{"compound": "an isolated pair of neutral Pd and Cs atoms", "system": "lowest electronic state found, classical scattering by the repulsive part of the potential, by centre-of-mass energy", "method": "scalar-relativistic LDA", "remark": "not checked against measurements", "momentum-transfer cross section (at 100 eV) [Å²]": 5.26, "momentum-transfer cross section (at 300 eV) [Å²]": 3.51, "momentum-transfer cross section (at 1000 eV) [Å²]": 2.02, "momentum-transfer cross section (at 3000 eV) [Å²]": 1.09}
{"compound": "an isolated pair of neutral Br and Sr atoms", "system": "lowest electronic state found, classical scattering by the repulsive part of the potential, by centre-of-mass energy", "method": "scalar-relativistic MP2", "remark": "not checked against measurements", "momentum-transfer cross section (at 100 eV) [Å²]": 5.01, "momentum-transfer cross section (at 300 eV) [Å²]": 2.95, "momentum-transfer cross section (at 1000 eV) [Å²]": 1.52, "momentum-transfer cross section (at 3000 eV) [Å²]": 0.800}
{"compound": "germanium–tin neutral-atom pair in isolation", "system": "lowest electronic state found, classical scattering, repulsive part of the potential, vs. center-of-mass energy", "method": "scalar-relativistic MP2", "remark": "not checked against measurements", "momentum-transfer cross section (at 100 eV) [Å²]": 4.47, "momentum-transfer cross section (at 300 eV) [Å²]": 2.91}
{"compound": "an isolated pair of neutral Mo and Ba atoms", "system": "lowest electronic state found, classical scattering by the repulsive part of the potential, by centre-of-mass energy", "method": "scalar-relativistic PBE0", "remark": "not checked against measurements", "momentum-transfer cross section (at 100 eV) [Å²]": 5.48, "momentum-transfer cross section (at 300 eV) [Å²]": 3.54, "momentum-transfer cross section (at 1000 eV) [Å²]": 1.96, "momentum-transfer cross section (at 3000 eV) [Å²]": 1.06}
{"compound": "an isolated pair of neutral Be and Ga atoms", "system": "lowest electronic state found, classical scattering by the repulsive part of the potential, by centre-of-mass energy", "method": "scalar-relativistic ωB97M-V", "remark": "not checked against measurements", "momentum-transfer cross section (at 100 eV) [Å²]": 1.88, "momentum-transfer cross section (at 300 eV) [Å²]": 0.981, "momentum-transfer cross section (at 1000 eV) [Å²]": 0.410, "momentum-transfer cross section (at 3000 eV) [Å²]": 0.160}
{"compound": "silver–antimony neutral-atom pair in isolation", "system": "lowest electronic state found, classical scattering, repulsive part of the potential, vs. center-of-mass energy", "method": "scalar-relativistic Hartree-Fock", "remark": "not checked against measurements", "momentum-transfer cross section (at 100 eV) [Å²]": 5.46, "momentum-transfer cross section (at 300 eV) [Å²]": 3.58, "momentum-transfer cross section (at 1000 eV) [Å²]": 2.00, "momentum-transfer cross section (at 3000 eV) [Å²]": 1.09}
{"compound": "hydrogen–iodine neutral-atom pair in isolation", "system": "lowest electronic state found, classical scattering, repulsive part of the potential, vs. center-of-mass energy", "method": "scalar-relativistic PBE0", "remark": "not checked against measurements", "momentum-transfer cross section (at 100 eV) [Å²]": 1.23, "momentum-transfer cross section (at 300 eV) [Å²]": 0.569, "momentum-transfer cross section (at 1000 eV) [Å²]": 0.210, "momentum-transfer cross section (at 3000 eV) [Å²]": 0.0681}
{"compound": "Cs + Cs system (two neutral atoms in free space)", "system": "lowest electronic state found, classical scattering, repulsive part of the potential, vs. center-of-mass energy", "method": "scalar-relativistic LDA", "remark": "not checked against measurements", "momentum-transfer cross section (at 100 eV) [Å²]": 7.08, "momentum-transfer cross section (at 300 eV) [Å²]": 4.18, "momentum-transfer cross section (at 1000 eV) [Å²]": 2.21, "momentum-transfer cross section (at 3000 eV) [Å²]": 1.15}
{"compound": "bromine–technetium neutral-atom pair in isolation", "system": "lowest electronic state found, classical scattering, repulsive part of the potential, vs. center-of-mass energy", "method": "scalar-relativistic Hartree-Fock", "remark": "not checked against measurements", "momentum-transfer cross section (at 100 eV) [Å²]": 4.78, "momentum-transfer cross section (at 300 eV) [Å²]": 3.00, "momentum-transfer cross section (at 1000 eV) [Å²]": 1.59, "momentum-transfer cross section (at 3000 eV) [Å²]": 0.837}
{"compound": "an isolated pair of neutral C and Fe atoms", "system": "lowest electronic state found, classical scattering by the repulsive part of the potential, by centre-of-mass energy", "method": "scalar-relativistic MP2", "remark": "not checked against measurements; far from CCSD(T), as second order isn't enough", "momentum-transfer cross section (at 100 eV) [Å²]": 1.74, "momentum-transfer cross section (at 300 eV) [Å²]": 1.05, "momentum-transfer cross section (at 1000 eV) [Å²]": 0.490, "momentum-transfer cross section (at 3000 eV) [Å²]": 0.201}
{"compound": "arsenic–cesium neutral-atom pair in isolation", "system": "lowest electronic state found, classical scattering, repulsive part of the potential, vs. center-of-mass energy", "method": "scalar-relativistic PBE0", "remark": "not checked against measurements", "momentum-transfer cross section (at 100 eV) [Å²]": 5.26, "momentum-transfer cross section (at 300 eV) [Å²]": 3.22, "momentum-transfer cross section (at 1000 eV) [Å²]": 1.76, "momentum-transfer cross section (at 3000 eV) [Å²]": 0.917}
{"compound": "aluminum–indium neutral-atom pair in isolation", "system": "lowest electronic state found, classical scattering, repulsive part of the potential, vs. center-of-mass energy", "method": "scalar-relativistic r²SCAN", "remark": "not checked against measurements", "momentum-transfer cross section (at 100 eV) [Å²]": 3.78, "momentum-transfer cross section (at 300 eV) [Å²]": 2.31, "momentum-transfer cross section (at 1000 eV) [Å²]": 1.15, "momentum-transfer cross section (at 3000 eV) [Å²]": 0.550}
{"compound": "krypton–mercury neutral-atom pair in isolation", "system": "lowest electronic state found, classical scattering, repulsive part of the potential, vs. center-of-mass energy", "method": "scalar-relativistic PBE0", "remark": "not checked against measurements", "momentum-transfer cross section (at 100 eV) [Å²]": 5.32, "momentum-transfer cross section (at 300 eV) [Å²]": 3.39, "momentum-transfer cross section (at 1000 eV) [Å²]": 1.94, "momentum-transfer cross section (at 3000 eV) [Å²]": 1.06}
{"compound": "an isolated pair of neutral As and Ta atoms", "system": "lowest electronic state found, classical scattering by the repulsive part of the potential, by centre-of-mass energy", "method": "scalar-relativistic r²SCAN", "remark": "not checked against measurements", "momentum-transfer cross section (at 100 eV) [Å²]": 4.67, "momentum-transfer cross section (at 300 eV) [Å²]": 2.99, "momentum-transfer cross section (at 1000 eV) [Å²]": 1.68, "momentum-transfer cross section (at 3000 eV) [Å²]": 0.947}
{"compound": "Re + Re system (two neutral atoms in free space)", "system": "lowest electronic state found, classical scattering, repulsive part of the potential, vs. center-of-mass energy", "method": "scalar-relativistic LDA", "remark": "not checked against measurements", "momentum-transfer cross section (at 100 eV) [Å²]": 4.97, "momentum-transfer cross section (at 300 eV) [Å²]": 3.48, "momentum-transfer cross section (at 1000 eV) [Å²]": 2.14, "momentum-transfer cross section (at 3000 eV) [Å²]": 1.28}
{"compound": "antimony–lutetium neutral-atom pair in isolation", "system": "lowest electronic state found, classical scattering, repulsive part of the potential, vs. center-of-mass energy", "method": "scalar-relativistic Hartree-Fock", "remark": "not checked against measurements", "momentum-transfer cross section (at 100 eV) [Å²]": 5.72, "momentum-transfer cross section (at 300 eV) [Å²]": 3.61, "momentum-transfer cross section (at 1000 eV) [Å²]": 2.04, "momentum-transfer cross section (at 3000 eV) [Å²]": 1.15}
{"compound": "oxygen–ruthenium neutral-atom pair in isolation", "system": "lowest electronic state found, classical scattering, repulsive part of the potential, vs. center-of-mass energy", "method": "scalar-relativistic PBE0", "remark": "not checked against measurements", "momentum-transfer cross section (at 100 eV) [Å²]": 2.44, "momentum-transfer cross section (at 300 eV) [Å²]": 1.54, "momentum-transfer cross section (at 1000 eV) [Å²]": 0.808, "momentum-transfer cross section (at 3000 eV) [Å²]": 0.368}
{"compound": "hydrogen–scandium neutral-atom pair in isolation", "system": "lowest electronic state found, classical scattering, repulsive part of the potential, vs. center-of-mass energy", "method": "scalar-relativistic r²SCAN", "remark": "not checked against measurements", "momentum-transfer cross section (at 100 eV) [Å²]": 0.811, "momentum-transfer cross section (at 300 eV) [Å²]": 0.354, "momentum-transfer cross section (at 1000 eV) [Å²]": 0.106, "momentum-transfer cross section (at 3000 eV) [Å²]": 0.0281}
{"compound": "boron–carbon neutral-atom pair in isolation", "system": "lowest electronic state found, classical scattering, repulsive part of the potential, vs. center-of-mass energy", "method": "scalar-relativistic Hartree-Fock", "remark": "not checked against measurements", "momentum-transfer cross section (at 100 eV) [Å²]": 1.08, "momentum-transfer cross section (at 300 eV) [Å²]": 0.455, "momentum-transfer cross section (at 1000 eV) [Å²]": 0.157, "momentum-transfer cross section (at 3000 eV) [Å²]": 0.0471}
{"compound": "sulfur–zinc neutral-atom pair in isolation", "system": "lowest electronic state found, classical scattering, repulsive part of the potential, vs. center-of-mass energy", "method": "scalar-relativistic LDA", "remark": "not checked against measurements", "momentum-transfer cross section (at 100 eV) [Å²]": 3.01, "momentum-transfer cross section (at 300 eV) [Å²]": 1.80, "momentum-transfer cross section (at 1000 eV) [Å²]": 0.954, "momentum-transfer cross section (at 3000 eV) [Å²]": 0.451}
{"compound": "arsenic–iridium neutral-atom pair in isolation", "system": "lowest electronic state found, classical scattering, repulsive part of the potential, vs. center-of-mass energy", "method": "scalar-relativistic MP2", "remark": "not checked against measurements", "momentum-transfer cross section (at 100 eV) [Å²]": 4.67, "momentum-transfer cross section (at 300 eV) [Å²]": 3.09, "momentum-transfer cross section (at 1000 eV) [Å²]": 1.75, "momentum-transfer cross section (at 3000 eV) [Å²]": 0.975}
{"compound": "hydrogen–lead neutral-atom pair in isolation", "system": "lowest electronic state found, classical scattering, repulsive part of the potential, vs. center-of-mass energy", "method": "scalar-relativistic MP2", "remark": "not checked against measurements", "momentum-transfer cross section (at 100 eV) [Å²]": 1.29, "momentum-transfer cross section (at 300 eV) [Å²]": 0.634, "momentum-transfer cross section (at 1000 eV) [Å²]": 0.246, "momentum-transfer cross section (at 3000 eV) [Å²]": 0.0896}
{"compound": "chromium–zinc neutral-atom pair in isolation", "system": "lowest electronic state found, classical scattering, repulsive part of the potential, vs. center-of-mass energy", "method": "scalar-relativistic MP2", "remark": "not checked against measurements; less sure, as one determinant describes the pair poorly", "momentum-transfer cross section (at 100 eV) [Å²]": 3.49, "momentum-transfer cross section (at 300 eV) [Å²]": 2.07, "momentum-transfer cross section (at 1000 eV) [Å²]": 1.07, "momentum-transfer cross section (at 3000 eV) [Å²]": 0.562}
{"compound": "potassium–vanadium neutral-atom pair in isolation", "system": "lowest electronic state found, classical scattering, repulsive part of the potential, vs. center-of-mass energy", "method": "scalar-relativistic LDA", "remark": "not checked against measurements", "momentum-transfer cross section (at 100 eV) [Å²]": 3.27, "momentum-transfer cross section (at 300 eV) [Å²]": 1.89, "momentum-transfer cross section (at 1000 eV) [Å²]": 0.949, "momentum-transfer cross section (at 3000 eV) [Å²]": 0.439}
{"compound": "phosphorus–tellurium neutral-atom pair in isolation", "system": "lowest electronic state found, classical scattering, repulsive part of the potential, vs. center-of-mass energy", "method": "scalar-relativistic PBE0", "remark": "not checked against measurements", "momentum-transfer cross section (at 100 eV) [Å²]": 4.33, "momentum-transfer cross section (at 300 eV) [Å²]": 2.54, "momentum-transfer cross section (at 1000 eV) [Å²]": 1.31, "momentum-transfer cross section (at 3000 eV) [Å²]": 0.621}
{"compound": "an isolated pair of neutral La and Os atoms", "system": "lowest electronic state found, classical scattering by the repulsive part of the potential, by centre-of-mass energy", "method": "scalar-relativistic CCSD(T)", "remark": "not checked against measurements", "momentum-transfer cross section (at 100 eV) [Å²]": 5.39, "momentum-transfer cross section (at 300 eV) [Å²]": 3.72}
{"compound": "carbon–cobalt neutral-atom pair in isolation", "system": "lowest electronic state found, classical scattering, repulsive part of the potential, vs. center-of-mass energy", "method": "scalar-relativistic PBE0", "remark": "not checked against measurements", "momentum-transfer cross section (at 100 eV) [Å²]": 1.74, "momentum-transfer cross section (at 300 eV) [Å²]": 1.05, "momentum-transfer cross section (at 1000 eV) [Å²]": 0.497, "momentum-transfer cross section (at 3000 eV) [Å²]": 0.204}
{"compound": "an isolated pair of neutral Li and Os atoms", "system": "lowest electronic state found, classical scattering by the repulsive part of the potential, by centre-of-mass energy", "method": "scalar-relativistic ωB97M-V", "remark": "not checked against measurements", "momentum-transfer cross section (at 100 eV) [Å²]": 2.07, "momentum-transfer cross section (at 300 eV) [Å²]": 1.14, "momentum-transfer cross section (at 1000 eV) [Å²]": 0.524, "momentum-transfer cross section (at 3000 eV) [Å²]": 0.222}
{"compound": "potassium–gallium neutral-atom pair in isolation", "system": "lowest electronic state found, classical scattering, repulsive part of the potential, vs. center-of-mass energy", "method": "scalar-relativistic ωB97M-V", "remark": "not checked against measurements", "momentum-transfer cross section (at 100 eV) [Å²]": 3.68, "momentum-transfer cross section (at 300 eV) [Å²]": 2.08, "momentum-transfer cross section (at 1000 eV) [Å²]": 1.05, "momentum-transfer cross section (at 3000 eV) [Å²]": 0.517}
{"compound": "boron–zinc neutral-atom pair in isolation", "system": "lowest electronic state found, classical scattering, repulsive part of the potential, vs. center-of-mass energy", "method": "scalar-relativistic LDA", "remark": "not checked against measurements", "momentum-transfer cross section (at 100 eV) [Å²]": 1.89, "momentum-transfer cross section (at 300 eV) [Å²]": 1.04, "momentum-transfer cross section (at 1000 eV) [Å²]": 0.470, "momentum-transfer cross section (at 3000 eV) [Å²]": 0.188}
{"compound": "an isolated pair of neutral P and Hg atoms", "system": "lowest electronic state found, classical scattering by the repulsive part of the potential, by centre-of-mass energy", "method": "scalar-relativistic LDA", "remark": "not checked against measurements", "momentum-transfer cross section (at 100 eV) [Å²]": 4.12, "momentum-transfer cross section (at 300 eV) [Å²]": 2.59, "momentum-transfer cross section (at 1000 eV) [Å²]": 1.39, "momentum-transfer cross section (at 3000 eV) [Å²]": 0.704}
{"compound": "chlorine–rubidium neutral-atom pair in isolation", "system": "lowest electronic state found, classical scattering, repulsive part of the potential, vs. center-of-mass energy", "method": "scalar-relativistic PBE0", "remark": "not checked against measurements", "momentum-transfer cross section (at 100 eV) [Å²]": 4.23, "momentum-transfer cross section (at 300 eV) [Å²]": 2.45, "momentum-transfer cross section (at 1000 eV) [Å²]": 1.16, "momentum-transfer cross section (at 3000 eV) [Å²]": 0.553}